At the r2SCAN+rVV10 level, Bi1 Ga1 O2 (P1, no. 1) shows a V/N of 16.1 Å³/atom.

According to DFT-r2SCAN, Al2 Ir1 Os3 Ta2 (Pn-3m, no. 224) has a V/N of 14.9 Å³/atom.

At the DFT-r2SCAN level, C2 Sr5 Te1 (Cmmm, no. 65) shows a V/N of 31.3 Å³/atom.

According to r2SCAN+rVV10, In2Sn2S5 (P21/m) has a V/N of 22.8 Å³/atom.